{"compound": "[Ta(O2)(OH)3(H2O)2](aq)", "system": "distorted pentagonal bipyramidal, singlet, ligand bound by 2 O; ligand, in any protonation state: peroxide", "method": "B3LYP-D4/C-PCM with no outer waters", "minimum bond distance r(Ta–O_lig) [Å]": 1.975, "longest bond length from Ta to the ligand's O [Å]": 1.988, "shortest Ta–O(hydroxo) bond distance [Å]": 1.953, "longest Ta–OH bond [Å]": 1.986, "Ta–OH₂ distance [Å]": 2.304}